crystal  system  theory  remark  height of the middle anion above the metals' mean at s = 2.07 Å [Å]  height of the middle anion above the metals' mean at s = 2.39 Å [Å]  height of the middle anion above the metals' mean at s = 2.63 Å [Å]
single-layer α-In2Se3-structured In2Se2Te with atomic planes Se/In/Te/In/Se from the bottom up  uniform P reversal with clamped lattice, initial state with the 4-coordinated metal below and the 6-coordinated metal above, s the all-atom path length  r²SCAN+rVV10  not checked against measurements  0.12  0.04  0.00